Calculated properties

PBEsol+SOC predicts that rhombohedral GeRu4Si3 (space group R3) (+2.4% uniaxial deformation along [1-100]) (remark: doubtful: the gap is so narrow that the bands may be crossed or inverted) has a computed Eg (direct) of 0.210 eV.
B1WC predicts that Ag2GeSTe2 (space group Cmc21) (+1.6% uniaxial strain along [100]) has a computed Eg (direct) of 0.866 eV and a median optical transition energy of 3.714 eV.
HSE06 gives In2Al6P5As3 (space group P3m1) a computed Eg (direct) of 1.765 eV.
HSE06 gives TlNO2 (space group P3121) (+1.2% biaxial strain in the (0001) plane) a computed Eg (direct) of 3.320 eV, a strain-induced change in total energy of 0.098 meV/atom and a mean in-plane stress (negative in compression) of 0.306 GPa.
HSE06 predicts that rhombohedral AsGa4In3P6 (space group R3m) (+2% (0001) biaxial strain) has a computed Eg (direct) of 1.279 eV, a strain-induced change in total energy of 9.482 meV/atom and a mean in-plane stress (negative in compression) of 3.209 GPa.
r2SCAN+rVV10 predicts that monoclinic C10H18 (space group P21/c) (under 0.5 GPa pressure) has a computed Eg (direct) of 6.568 eV.
r2SCAN gives orthorhombic Ge2SrTe3 (space group Immm) a computed Eg (direct) of 1.053 eV.
PBEsol predicts that orthorhombic Ag5Cl2PS4 (space group Amm2) has a computed Eg (direct) of 1.612 eV.